* Al$_3$In$_5$Pt$_6$Si (R3, no. 146): MACE-MPA-0 (machine-learned potential) bulk modulus B 107 GPa
* FeMn$_2$Sn$_3$ (Cmmm, no. 65), aluminum replacing tin (site 1 of 2), 1-in-18 replacement: r²SCAN density of states N(E) averaged over approximately E$_F$ ± 0.4 eV 0.535 states/eV per atom, spin polarization near E$_F$ -13.08 %, total magnetization of the cell 50.83 μ_B, max. atomic spin moment m$_s$ 3.506 μ_B